Compound; Symmetry; Case; Functional; Result
CoIrGeSi; No. 4; (100) facet, film thickness 9.3 Å; revPBE; DOS near EF (about ±0.2 eV) 0.827 states/eV per atom
Ni3Fe; -; (111) film, about 8 Å thick, with Co for the outermost Ni; GGA-PBEsol; "DOS near EF (about ±0.2 eV) 0.995 states/eV per atom; highest spin magnetic moment among all atomic sites 2.748 μ_B"
Cs2TaCl6; Fm-3m; (111) surface, 12.3 Å film; r²SCAN; DOS near EF (about ±0.2 eV) 1.046 states/eV per atom
Al₃CuLa; No. 107; (100) facet, film thickness 4.3 Å; PBE+D3(BJ); DOS near EF (about ±0.2 eV) 0.618 states/eV per atom